Simulation summary

## RbCoFeF6 in No. 2
HSE06 results
calculated min. direct gap: 2.67 eV

## Rb4TlF5 in No. 79
r2SCAN shifted to the HSE06 gap + SOC results
energy at which direct absorption first reaches 1 per micrometre: 5.44 eV
calculated absorption onset relative to the band gap: 0.03 eV
energy at which direct absorption first reaches 10 per micrometre: 5.44 eV
direct-transition absorption coefficient α(589 nm): 0.00 per μm
ideal PCE at 0.5 μm absorber thickness (direct transitions only): 0.0 %

## LiAgF2 in No. 12
r2SCAN + SOC results
valence-band spin splitting: 0.00 meV
valence-band spin-splitting strength α_v: 0.00 eV Å
spin-orbit-induced spin splitting in the conduction band: 0.00 meV
spin-splitting parameter α of the conduction band: 0.00 eV Å

## C12H17N3O2S in No. 7
r2SCAN+rVV10 shifted to the HSE06 gap results
principal refractive index at 589 nm (axis inclined 28° to c): 1.74
real part of the refractive index at 589 nm with the electric field 41° off the a axis: 1.80
refractive index along the b axis at 589 nm: 1.81

## Ru2GaB2 in No. 139
r2SCAN results
calculated band gap: 0.00 eV

## NiCuZnAl in No. 216
r2SCAN results
reflectivity for light of wavelength 450 nm: 48 %
reflectivity for light of wavelength 550 nm: 28 %
reflectivity for light of wavelength 633 nm: 52 %
reflectivity for light of wavelength 650 nm: 57 %

## Eu2TaN3 in No. 36
r2SCAN results
minimum tantalum–nitrogen bond distance d_min: 1.94 Å
minimum europium–nitrogen bond distance d_min: 2.47 Å

## SbCNS3F6 in P-1
r2SCAN+rVV10 shifted to the HSE06 gap results
n(0): 2.00
ε_∞: 4.01
refractive index at a wavelength of 589 nm: 1.73
optical birefringence (λ → ∞): 0.561
birefringence Δn at 589 nm: 0.985
energy at which direct absorption first reaches 1 per micrometre: 1.60 eV

## Ca(NH2SO3)2·4H2O in No. 15
r2SCAN+rVV10 shifted to the HSE06 gap results
energy at which direct absorption first reaches 1 per micrometre: 8.01 eV
calculated absorption onset relative to the band gap: 1.23 eV
energy at which direct absorption first reaches 10 per micrometre: 9.00 eV
direct-transition absorption coefficient α(589 nm): 0.00 per μm
ideal PCE at 0.5 μm absorber thickness (direct transitions only): 0.0 %

## Y3Pd2Cu in No. 11
r2SCAN results
average Bader charge of Y: 1.60 e
average Bader charge of Pd: -1.76 e
average Bader charge of Cu: -1.28 e

## Li2Ni3(P2O7)2 in No. 14
r2SCAN+U results
magnetic moment: 0.00 μ_B/atom

## Ti2TaFe3 in No. 123
r2SCAN results
B_0: 164 GPa

## CrRu2Ir5 in Fmm2
r2SCAN results
largest sphere-integrated spin magnetisation: 2.43 μ_B

## PaTc2Ga in No. 123
r2SCAN results
unscreened Drude plasma energy: 5.96 eV
minimum unscreened plasma energy over polarizations: 5.64 eV
lowest bulk plasmon energy: 16.41 eV
solar energy absorption of an opaque layer: 40 %
light transmittance τ_v of a 10 nm layer: 17 %
width of the hyperbolic region: 0.00 eV

## TiIrPt2 in P4/mmm
r2SCAN results
product of resistivity and electron mean free path along the least favourable axis: 12.7 ×10⁻¹⁶ Ω m²

## Nb6GaSn in No. 38
r2SCAN results
remark: metallic, and in good metals electrons carry most of the heat
K/G: 2.48
longitudinal wave speed c_L: 5.49 km/s
shear-wave speed c_s: 2.81 km/s
mean sound velocity v_m: 3.15 km/s
Debye temp.: 358 K
minimum lattice thermal conductivity κ_min: 0.90 W/m·K

## AgAu4Zn10 in No. 166
r2SCAN results
intraband plasma frequency: 8.13 eV
root-mean-square Fermi velocity: 12.2 ×10⁵ m/s
ρλ: 9.47 ×10⁻¹⁶ Ω m²
minimum plasma frequency: 7.17 eV
largest principal value of ω_p: 8.57 eV
ρλ product along the best axis: 8.63 ×10⁻¹⁶ Ω m²

## FrCaBr3 in No. 221
r2SCAN+rVV10 results
calculated min. direct gap: 5.20 eV
calculated E_g (with SOC): 4.89 eV
calculated spin-orbit-corrected direct band-gap energy: 5.00 eV

## YPd4Sn6 in I-42m
r2SCAN results
Im ε_inter at ħω = 0.5 eV: 80
Im ε_inter at ħω = 0.75 eV: 57
Im ε_inter at ħω = 1 eV: 29
Im ε_inter at ħω = 1.25 eV: 19
Im ε_inter at ħω = 1.5 eV: 19
Im ε_inter at ħω = 2 eV: 20

## Y2NiGa7 in No. 99
r2SCAN results
volume-normalized absorption cross section of a small nanosphere in water (400–700 nm): 11 μm²/μm³
volume-normalized absorption cross section of a small nanosphere in water (700–1350 nm): 3.7 μm²/μm³

## Rb2NpCl4F2 in No. 12
r2SCAN+rVV10 results
effective mass of electrons along the crystallographic b axis: 3.9 mₑ

## Sr3Zn2Ge3 in Cmcm
r2SCAN results
solar energy absorption of an opaque layer: 50 %
light transmittance τ_v of a 10 nm layer: 19 %
width of the hyperbolic region: 0.00 eV
⟨ε_2^inter⟩ (800–2500 nm): 12

## palladium in No. 139
r2SCAN results
Pd 4d PDOS per atom integrated over occupied states: 9.3
occupied Pd 4d band centre relative to E_F: -2.48 eV

## C12H32CaO19 in No. 5
r2SCAN + SOC results
valence-band spin splitting: 0.00 meV
spin-orbit-induced spin splitting in the conduction band: 0.00 meV